UPdAs in P6₃/mmc, No. 194 by DFT-r2SCAN -> E_form -0.90 eV per atom
LaRu2P2 in I4/mmm by r2SCAN+rVV10 -> atomic volume 17.6 Å3/atom